Calculated properties

TiPdP (titanium palladium phosphide) (P-62m), keeping the ScPdP lattice / r2SCAN / ⟨dNN⟩ 2.505 Å / average Ti-site bond length (11 nearest neighbors) 2.856 Å
AgAlSe2 (silver aluminum selenide) (I-42d), keeping the AgAlS2 lattice / r2SCAN / ⟨dNN⟩ 2.351 Å / average Se-site bond length (4 nearest neighbors) 2.405 Å
MgAg2SbS4 (I-42m), keeping the MgCu2SbS4 lattice / r2SCAN / ⟨dNN⟩ 2.371 Å / average Ag-site bond length (4 nearest neighbors) 2.411 Å
WAuSe4 (tungsten gold selenide) (P2/m), keeping the CrAuSe4 lattice / r2SCAN / ⟨dNN⟩ 2.511 Å / average W-site bond length (6 nearest neighbors) 2.541 Å
BaSrCdAs2 (barium strontium cadmium arsenide) (Cmc21), keeping the BaSrMgAs2 lattice / r2SCAN / ⟨dNN⟩ 2.928 Å / average Cd-site bond length (4 nearest neighbors) 2.791 Å
AgBiOSe (P4/nmm), (110)-plane biaxial strain: +3%, cell clamped out of plane / HSE06 / ⟨dNN⟩ 2.589 Å / shortest Bi–neighbor distance in the first coordination shell 2.362 Å / d_max from Bi to its first coordination shell 2.362 Å
ordered In2S2Te0.5Se0.5 (Imm2), +1.5% shear deformation between [010] and [001] / r2SCAN / ⟨dNN⟩ 2.511 Å / shortest Se–neighbor distance in the first coordination shell 2.535 Å / d_max from Se to its first coordination shell 2.535 Å
anatase TiO2 (I41/amd), +4.5% shear strain between [100] and [001] / r2SCAN / ⟨dNN⟩ 1.930 Å / shortest Ti–neighbor distance in the first coordination shell 1.928 Å / d_max from Ti to its first coordination shell 1.991 Å
intermetallic Ir3Pb2Al (P4/mmm), keeping the Ir3Ga2Al lattice / r2SCAN / ⟨dNN⟩ 2.581 Å / average Pb-site bond length (8 nearest neighbors) 2.672 Å
MgCdZn4Se2Te4 (C222), +3.6% shear deformation between [100] and [010] / r2SCAN / ⟨dNN⟩ 2.593 Å / shortest Zn–neighbor distance in the first coordination shell 2.510 Å / d_max from Zn to its first coordination shell 2.648 Å
Sc2CSe (P63/mmc), keeping the Y2CSe lattice / r2SCAN / ⟨dNN⟩ 2.634 Å / average Sc-site bond length (3 nearest neighbors) 2.517 Å
intermetallic CaTaIr (P4/nmm), keeping the CaHfIr lattice / r2SCAN / ⟨dNN⟩ 2.845 Å / average Ta-site bond length (4 nearest neighbors) 2.572 Å
HfGe2 (hafnium germanide) (Fddd), keeping the TiGe2 lattice / r2SCAN / ⟨dNN⟩ 2.612 Å / average Hf-site bond length (10 nearest neighbors) 2.789 Å
Ta2NbCN2 (Ama2), keeping the Ta2VCN2 lattice / r2SCAN / ⟨dNN⟩ 2.054 Å / average Nb-site bond length (6 nearest neighbors) 2.134 Å
ordered Hg0.75Zn0.25S0.5Te0.5 (Pmm2), keeping the Cd3ZnS2Te2 lattice / r2SCAN / ⟨dNN⟩ 2.599 Å / average Hg-site bond length (4 nearest neighbors) 2.688 Å
B2AsN (P-4m2), (001)-plane biaxial strain: +1.5%, cell clamped out of plane / HSE06 / ⟨dNN⟩ 1.792 Å / shortest B–neighbor distance in the first coordination shell 1.728 Å / d_max from B to its first coordination shell 1.728 Å